Calculated properties

When an In atom (with a share of the trapped electrons; neighbours O at 2.09, 2.13 and 2.19 Å; nearest metal Zn at 2.59 Å; 1.83 Å from the defect) at an O vacancy (charge 0; the missing O was bonded to 2 In, 1 Ga and 1 Zn; nearest metals In at 1.8 Å, Zn at 1.9 Å, In at 2.3 Å, Zn at 3.2 Å and Ga at 3.2 Å) in amorphous oxide with a metal composition of In:Ga:Zn = 1:3:2 is calculated with r²SCAN (remark: a learned potential made the glass; includes a lasting rearrangement of the glass), the increase in s-electron count within the atomic sphere relative to the same atom without the defect is 0.18.

When gaseous CaCl (name: calcium monochloride) is calculated with G0W0@ωB97X-D3(BJ)//ωB97X-D3(BJ) (remark: not checked against measurements), the ionisation energy of occupied level 1, counted from the highest, degenerate levels grouped is 6.3 eV, the ionisation energy of occupied level 2, counted from the highest, degenerate levels grouped is 10.7 eV, the ionisation energy of occupied level 3, counted from the highest, degenerate levels grouped is 11.4 eV and the ionisation energy of occupied level 4, counted from the highest, degenerate levels grouped is 23.0 eV.

We ran transition-state theory on r2SCAN+rVV10 on the etch step (*N)Si(OH)3 + H2O(g) → *NH + Si(OH)4(g) (H2O breaking the last Si-N back bond; once the site has reacted with 2 H2O) on amorphous Si3N4 with 4.3 NH2 and 4.3 NH per nm² (at the Si that starts bonded to O at 1.63, O at 1.64, O at 1.64 and N at 1.71 Å, whose 1.71 Å bond breaks, 1.16 nm² cell) (remark: this method missed its lab check on barriers; its edge-sharing tetrahedra may be unusually reactive; one patch of a glass that a learned potential made; one site of one small amorphous model; the surface is metastable, as it has a lower form) and found that its log₁₀[r(1 Torr, 25 °C)/s⁻¹] for reaction from the gas phase (r per free site) is -13.1, its log₁₀[r(1 Torr, 250 °C)/s⁻¹] for reaction from the gas phase (r per free site) is -6.7, its log₁₀[r(1 Torr, 600 °C)/s⁻¹] for reaction from the gas phase (r per free site) is -3.0, its log10 of the rate constant in s⁻¹ for reaction from the adsorbed state at 25 °C is -12.9, its log10 of the rate constant in s⁻¹ for reaction from the adsorbed state at 250 °C is -2.0 and its log10 of the rate constant in s⁻¹ for reaction from the adsorbed state at 600 °C is 3.9.

When an In atom (bonded to 5 O; 3.00 Å from the defect) at interstitial H (charge -1; as a hydroxyl; nearest metals Ga at 2.4 Å, In at 2.5 Å, In at 2.7 Å, In at 2.9 Å and In at 3.0 Å) in indium gallium oxide (amorphous, 2 In per 1 Ga) is calculated with HSE06 on r2SCAN geometries (remark: such values missed their lab check, which had only other elements; a learned potential made the glass; the structure isn't a minimum in HSE06; it may ionize in a larger cell; metals trap two of the electrons, and in HSE06 such forms are almost never as stable as charge +1), the quadrupole coupling constant C_Q of ¹¹⁵In is 345 MHz.

When Nb_6/ZnO(10-10) (wurtzite, bare surface) (most stable configuration found, no reaction with the surface) is calculated with rev-vdW-DF2 (remark: the same calculation in r2SCAN+rVV10 missed its lab check; a larger cell may hold a lower, longer shape; rests on an intact structure that is metastable against reacting with the surface; the program warned about an electronic state), the E<sub>b</sub>/n relative to isolated gas-phase atoms (positive = bound) is 5.72 eV.

We ran ωB97M-V/SMD//B3LYP-D4 on Si–O bond scission in Si(CH<sub>3</sub>)<sub>2</sub>(OH)-OH, a molecular model of low-k organosilicate glass, via acidic hydrolysis with H<sub>3</sub>O⁺ in water (3 added explicit waters, c(etchant) = 1 mol/L, along the associative path) (remark: this method missed its lab check; in ωB97M-V/SMD it lies below a neighboring minimum, so is no barrier from that side; probably too high, as the hydronium must stay beside the bond) and found that its Gibbs free energy of the first transition state (Si-O bond formation and H transfer) relative to the separated reactants at 25 °C is 72.5 kJ mol⁻¹ and its ΔG(separated reactants → TS2) for Si–O bond cleavage with transfer of hydrogen at 25 °C is 71.3 kJ mol⁻¹.

We ran r2SCAN+rVV10//rev-vdW-DF2 on an adlayer of CH3 on Al/Ru-terminated RuAl(110) (1.01 nm² cell) (remark: not checked against measurements; the slab's lower magnetic state isn't used) and found that its average E<sub>ads</sub> at 1.0 adsorbates/nm², negative for exothermic adsorption is -2.17 eV, its average E<sub>ads</sub> at 3.9 adsorbates/nm², negative for exothermic adsorption is -2.23 eV, its average E<sub>ads</sub> at 5.9 adsorbates/nm², negative for exothermic adsorption is -2.08 eV, its average E<sub>ads</sub> at 7.9 adsorbates/nm², negative for exothermic adsorption is -1.92 eV, its average E<sub>ads</sub> at 8.9 adsorbates/nm², negative for exothermic adsorption is -1.83 eV and its average E<sub>ads</sub> at 9.9 adsorbates/nm², negative for exothermic adsorption is -1.71 eV.

When a freestanding (011)-oriented ZrO<sub>2</sub> thin film 6 cation layers thick, cut from the ferroelectric orthorhombic Pca2_1 phase (polar c axis, 38 Å² surface cell with 3 H<sub>2</sub>O adsorbed per face and 1 H⁺ moved from the P+ face to the P− face) is calculated with one-shot HSE06 on r2SCAN+rVV10 orbitals and geometries (remark: not checked against measurements; the bare film is only metastable), the H<sub>2</sub>O adsorption energy per cell relative to the bare film (negative = favorable) is -8.103 eV.

We ran rev-vdW-DF2 on the reaction Co(CH3N(CH2)CH2CH2N(CH3)CH3)* → Co* + CH3N(CH2)CH2CH2N(CH3)CH3* on Al/Co-terminated CoAl(110) precovered with 4.4 AlCl per nm² (A = 0.91 nm²) (remark: this method puts whole depositions too far uphill) and found that its reaction energy at infinite separation of the adsorbed species is 0.26 eV.

We ran r²SCAN on an H atom (of a hydroxyl; nearest O at 0.999 and 1.79 Å; its O has In at 2.25 Å (which has 6 O), In at 2.36 Å (6 O), In at 2.37 Å (4 O)) at interstitial H (charge -1; as a hydroxyl; nearest metals In at 2.6 Å, In at 2.6 Å, In at 2.7 Å, Ga at 3.1 Å and In at 3.1 Å) in amorphous oxide with a metal composition of In:Ga:Zn = 4:1:1 (remark: such values missed their lab check, which had only other elements; a learned potential made the glass; metals trap two of the electrons, and in HSE06 such forms are almost never as stable as charge +1; includes a lasting rearrangement of the glass) and found that its ²H quadrupolar coupling constant (C_Q) is 0.199 MHz and its η (EFG) is 0.06.

When the etch step (*O)3Si(CH3) + HF(g) + H2O(g) → (*O)3SiF + CH4(g) + H2O(g) (HF replacing CH3, with H2O as the proton's relay) on α-cristobalite SiO<sub>2</sub>(101) surface with 4.9 single silanols/nm² (in-plane cell area of 1.63 nm²) is calculated with transition-state theory on r2SCAN+rVV10 (remark: this method missed its lab check on barriers; a higher saddle may lie on the way; a lower path may exist; other bonds change too), the log10 of the rate constant in s⁻¹ for reaction from the adsorbed state at 25 °C is -22.6, the log10 of the rate constant in s⁻¹ for reaction from the adsorbed state at 250 °C is -8.0 and the log10 of the rate constant in s⁻¹ for reaction from the adsorbed state at 600 °C is -0.2.

When cyclo[CCHCHCHCH] adsorbed on Ir(211) precovered with 5.5 O per nm² (1.09 nm² cell) is calculated with r2SCAN+rVV10//rev-vdW-DF2 (remark: the same calculation in rev-vdW-DF2 missed its lab check on clean surfaces), the ΔE<sub>form</sub> (ref. CH<sub>4</sub>(g) and H<sub>2</sub>(g)) is 5.38 eV and the ΔE<sub>ads</sub> relative to the clean surface (positive = weaker adsorption) is 1.02 eV.

When the etch step *Ti + *NH2 + HBr(g) → *Ti-Br + NH3(g) (HBr turning NH2 into NH3; once the site has reacted with 2 HBr) on adsorbate-free TiN(100) (cell area 1.16 nm²) is calculated with rev-vdW-DF2//r2SCAN+rVV10 (remark: not checked against measurements; a barrierless path may exist; a higher saddle may lie on the way), the overall energy barrier, desorption included (largest energy rise from any state to any later state) is 0.92 eV.

When aluminum-site chromium in ordered Ga<sub>0.75</sub>Al<sub>0.25</sub>P [P-43m] (atomically ordered alloy, growth limit most favourable to defect formation, chromium and aluminum chemical potentials of -0.19 and -0.53 eV, respectively, measured from the elements) is calculated with r2SCAN with HSE06 band edges (remark: not checked against measurements), the formation energy at the VBM for charge state +1 is 0.95 eV, the formation energy at the VBM for charge state 0 is 1.57 eV, the formation energy at the VBM for charge state -1 is 2.94 eV, the formation energy at the VBM for charge state -2 is 4.93 eV and the E<sub>form</sub> (E<sub>F</sub> at midgap) is 1.57 eV.

When the reaction Ni(Cp)* → Ni* + (Cp)* on Al-terminated NiAl(100) is calculated with harmonic transition-state theory on optB88-vdW//rev-vdW-DF2 (remark: the same calculation in rev-vdW-DF2 missed its lab check on barriers; a much lower path may exist; the saddle is mainly another motion than the bond's breaking), the log10(k<sub>f</sub>/s⁻¹) at 200 °C is 3.3, the log10(k<sub>f</sub>/s⁻¹) at 300 °C is 4.9, the log10(k<sub>f</sub>/s⁻¹) at 400 °C is 6.0 and the log10 k<sub>b</sub> (s⁻¹ per site, unit coverages) at 300 °C is 4.0.

We ran ωB97M-V//r2SCAN+rVV10 on SF6 adsorbed on bare GaAs(110) (coverage 0.74 per nm², intact) (remark: the same calculation in r2SCAN+rVV10 missed its lab check; at best metastable, as a reacted form is lower in r2SCAN+rVV10) and found that its electronic adsorption energy ΔE<sub>ads</sub>, exothermic negative is -0.30 eV.

We ran PBEsol on r2SCAN geometries on one impact of a neutral 5 eV H atom on Si(100)-(2×1), with one H on each dimer atom (incident along the normal, aimed at a point 0.1 Å from the highest Si atom, on a line that passes 0.58 Å from H 1.4 Å above the top and 0.10 Å from Si at the top, slab at 0 K, at the moment of the greatest force on the projectile) (remark: not checked against measurements; one trajectory, not a mean) and found that its potential energy with respect to the substrate at rest and the projectile at infinite separation is 2.44 eV.

When a single Ti adatom at an A step (with a square microfacet) of Mg(0001) is calculated with transition-state theory on r2SCAN+rVV10 (remark: this method missed its lab check on barriers; the search for paths was incomplete; the adatom is metastable, as it's lower once it enters or rearranges the surface; a saddle lies slightly off the traced path), the intralayer hop rate per path on the terrace, 25 °C is 3.5e+10 s⁻¹ and the intralayer hop rate per path on the terrace, 100 °C is 7.7e+10 s⁻¹.

When an O atom (bonded to 1 In and 3 Zn; 3.71 Å from the defect) at an O vacancy with one H 2.1 Å away (charge -1; as H on metal; the missing O was bonded to 2 In and 2 Zn; the metals nearest to the vacant site are Zn at 1.7 Å, In at 2.0 Å, Zn at 2.3 Å, In at 2.6 Å and Zn at 2.6 Å) in amorphous In-Zn oxide (In:Zn = 1:3) is calculated with HSE06 on r2SCAN geometries (remark: such values missed their lab check; a learned potential made the glass; it may ionize in a larger cell; metals trap two of the electrons, and in HSE06 such forms are almost never as stable as charge +1), the ¹⁷O QCC (C_Q) is -2.96 MHz.

We ran transition-state theory with Eckart tunneling on CCSD(T)//ωB97X-D3(BJ) on the gas-phase conversion of SnCl<sub>2</sub> to SnBrCl via protonolysis by HBr with release of HCl (remark: the same calculation in ωB97M-V missed its lab check on rates; overstated, as the saddle lies below the reactants; its basis overbinds saddles with such heavy atoms, so the barrier is probably too low) and found that its log10 rate constant (cm3 molecule-1 s-1, 100 °C, high-P limit) is -11.8, its log10 rate constant (cm3 molecule-1 s-1, 200 °C, high-P limit) is -12.0, its log10 rate constant (cm3 molecule-1 s-1, 300 °C, high-P limit) is -12.1 and its log10 rate constant (cm3 molecule-1 s-1, 400 °C, high-P limit) is -12.2.

We ran r2SCAN on HSE06 geometries on magnesium-site mercury in rocksalt MgO (charge +2, spin 1, about Oh symmetry, nucleus: Hg with 6 O at 2.15 to 2.16 Å, part of the defect and with the most spin) and found that its Voronoi spin population of the atom is 0.394 electrons.

When cyclo[CH<sub>2</sub>CH<sub>2</sub>CH<sub>2</sub>CH<sub>2</sub>CH<sub>2</sub>CH<sub>2</sub>CHCH](ads) on Rh(100) is calculated with RPBE//rev-vdW-DF2 (remark: the same calculation in rev-vdW-DF2 missed its lab check), the adsorbate binding energy (negative = attractive) is -0.37 eV and the ΔE<sub>form</sub> (ref. CH<sub>4</sub>(g) and H<sub>2</sub>(g)) is 7.70 eV.

We ran LAK on r2SCAN geometries on a Zn atom (bonded to 4 O; 3.52 Å from the defect) at an O vacancy holding two H (charge +2; as one H on metal and a hydroxyl; the missing O was bonded to 1 Ga and 3 Zn; nearest metals Ga at 1.7 Å, Zn at 2.1 Å, Zn at 2.3 Å, Zn at 2.9 Å and Ga at 3.4 Å) in gallium zinc oxide (amorphous, 1 Ga per 2 Zn) (remark: such values missed their lab check; a learned potential made the glass) and found that its ⁶⁷Zn quadrupolar coupling constant C_Q is -27.0 MHz.

We ran r2SCAN-D4//ωB97X-D3(BJ) on the gas-phase protolysis Sc(Me-amd)Cp2 + HCOOH → Sc(HCOO)Cp2 + HMe-amd (HMe-amd: N,N'-dimethylacetamidine, Me-amd: N,N'-dimethylacetamidinate) (remark: the same calculation in ωB97M-V missed its lab check on transition metals' reaction enthalpies) and found that its enthalpy of reaction at 298 K is -51.1 kJ mol⁻¹.